VMoPd in P4/nmm was studied in WC, where its density of states within about 0.4 eV of the Fermi level equals 0.978 states/eV per atom.
Within EV93, the neutral point defect V_C (next to 2 Hf and 4 Ti) in HfTi4C5 in C2/m (30-atom supercell) is found to have a density of states within about 0.4 eV of the Fermi level of 0.193 states/eV per atom.
The point defect Bi_Nb in K2NbSnO6 in Fm-3m (1-in-4 replacement) was studied in PBEsol, where its density of states within about 0.4 eV of the Fermi level equals 0.499 states/eV per atom.
Co3Ru3Ge2Si in P-62m was studied in r2SCAN+rVV10, where its density of states within about 0.4 eV of the Fermi level equals 0.686 states/eV per atom, its spin polarisation near the Fermi level equals -49.46 % and its largest spin moment on one atom equals 1.843 μB.
Y4ScS5 in I4/mmm was studied in BEEF-vdW, where its density of states within about 0.4 eV of the Fermi level equals 0.503 states/eV per atom.
Within PBEsol, Zr3VN4 in R-3m is found to have a density of states within about 0.4 eV of the Fermi level of 0.503 states/eV per atom.
In2Sn2BiSb in P-4m2 was studied in HSEsol (remark: doubtful), where its density of states within about 0.4 eV of the Fermi level equals 0.232 states/eV per atom.
Within r2SCAN, FePtPdCu in I-4m2 is found to have a density of states within about 0.4 eV of the Fermi level of 0.403 states/eV per atom, a spin polarisation near the Fermi level of -39.59 % and a largest spin moment on one atom of 3.467 μB.
Within PBEsol, a neutral Ge-on-Si antisite (site 1 of 7) in Ge3Si7C2 in P3m1 (36-atom cell) is found to have a density of states within about 0.4 eV of the Fermi level of 0.133 states/eV per atom.
Within r2SCAN+SOC, Hf3VC4 in Pm-3m is found to have a density of states within about 0.4 eV of the Fermi level of 0.334 states/eV per atom.
Within HSE06, Ta2NbW5 in Pmm2 is found to have a density of states within about 0.4 eV of the Fermi level of 0.637 states/eV per atom.
Within HISS, MgCoAs in Pnma is found to have a density of states within about 0.4 eV of the Fermi level of 0.416 states/eV per atom.
The point defect Al_Ge (5-fold site) in CaZn4Ge3 in P4/mmm (1-in-12 replacement) was studied in r2SCAN+SOC, where its density of states within about 0.4 eV of the Fermi level equals 0.174 states/eV per atom.
The point defect Sb_Sn (site 2 of 4) in TaSn4S6Se4 in P3m1 (1-in-12 replacement) was studied in HSE06+D3(BJ), where its density of states within about 0.4 eV of the Fermi level equals 0.158 states/eV per atom.
Within HSE06, CoSn2 in I4/mcm is found to have a density of states within about 0.4 eV of the Fermi level of 0.319 states/eV per atom.
The point defect Al_Si in Ba2Ga3Si in P-6m2 (1-in-4 replacement) was studied in PBEsol, where its density of states within about 0.4 eV of the Fermi level equals 0.579 states/eV per atom.
Within HSE06, the point defect O_N (site 1 of 7) in Ta3Nb4N7 in Amm2 (with 14.3% oxygen) is found to have a density of states within about 0.4 eV of the Fermi level of 0.133 states/eV per atom.
The neutral point defect Ni_Ti in HfTiMoNi in F-43m (32-atom supercell) was studied in r2SCAN+rVV10, where its density of states within about 0.4 eV of the Fermi level equals 0.693 states/eV per atom.
The neutral point defect V_Ta (site 2 of 2) in Ta2MoAlN2 in P4/nmm (48-atom supercell) was studied in MS-PBEl, where its density of states within about 0.4 eV of the Fermi level equals 0.245 states/eV per atom.
Within LDA, the point defect Ag_Ir in NbRuIr2 in P4/mmm (1-in-16 replacement) is found to have a density of states within about 0.4 eV of the Fermi level of 0.700 states/eV per atom.
PtCu6 in R-3 was studied in N12, where its density of states within about 0.4 eV of the Fermi level equals 0.299 states/eV per atom.
Within SOGGA11, the neutral point defect V_N (site 2 of 4) in Ti4NbCN4 in R3m (40-atom supercell) is found to have a density of states within about 0.4 eV of the Fermi level of 0.390 states/eV per atom.
Within HISS, HoCr6Ge6 in P6/mmm is found to have a density of states within about 0.4 eV of the Fermi level of 0.426 states/eV per atom, a spin polarisation near the Fermi level of -33.08 % and a largest spin moment on one atom of 3.322 μB.
Within PBEsol, a neutral Zn interstitial in PdNiZn5 in P4/mmm (28-atom cell) is found to have a density of states within about 0.4 eV of the Fermi level of 0.334 states/eV per atom.
Within PBEsol, Co2NiPt2 in Amm2 (remark: doubtful: it relaxed to a cell whose proportions differ from the given one's by over 8%) is found to have a density of states within about 0.4 eV of the Fermi level of 1.128 states/eV per atom, a spin polarisation near the Fermi level of -55.30 %, a shear modulus (Hill average) of 112.1 GPa, a Young's modulus (Hill average) of 292.3 GPa, a largest spin moment on one atom of 1.852 μB and an energy of mixing from Co2Pt3 and Co2Ni3 in the I4/mmm structure of 3.361 meV/atom.
Within PBEsol, the neutral point defect V_Mn in AgMnSnSe4 in Imma (28-atom supercell) is found to have a density of states within about 0.4 eV of the Fermi level of 0.490 states/eV per atom, a spin polarisation near the Fermi level of -10.11 %, a net spin moment of the cell of 8.193 μB and a largest spin moment on one atom of 2.941 μB.
Within r2SCAN, a neutral Ti vacancy in TiAgAl3 in R3m (35-atom cell) is found to have a density of states within about 0.4 eV of the Fermi level of 0.486 states/eV per atom.
Within r2SCAN, the neutral point defect V_Si in YbNi2Si2 in I4/mmm (25-atom supercell) (remark: doubtful: the average over energy may be far from the value at the Fermi level itself, and can even change the other way) is found to have a density of states within about 0.4 eV of the Fermi level of 2.570 states/eV per atom.
Within HSE06, ZrMn4In in F-43m is found to have a density of states within about 0.4 eV of the Fermi level of 0.403 states/eV per atom, a spin polarisation near the Fermi level of -33.25 % and a largest spin moment on one atom of 4.170 μB.
Within PBEsol, Zr2Ti3Si4 in P2_1/c is found to have a density of states within about 0.4 eV of the Fermi level of 0.618 states/eV per atom, a shear modulus (Hill average) of 109.3 GPa, a Young's modulus (Hill average) of 265.5 GPa, a Poisson's ratio (Hill average) of 0.215, a longitudinal speed of sound in a polycrystal of 7.686 km/s and a transverse speed of sound in a polycrystal of 4.631 km/s.
Ca2CuGa3Al4 in P-4m2 was studied in HISS, where its density of states within about 0.4 eV of the Fermi level equals 0.206 states/eV per atom.
Within r2SCAN, the neutral point defect V_Hf (site 3 of 3) in Hf3Ta4NbC8 in Cm (48-atom supercell) is found to have a density of states within about 0.4 eV of the Fermi level of 0.241 states/eV per atom.